As4S3 (Pnma) was studied in CCSD(T) on pairs of molecules (with Hartree-Fock, MP2 and D4 for the rest), where its lattice energy from coupled cluster with singles, doubles and perturbative triples equals 112.7 kJ/mol.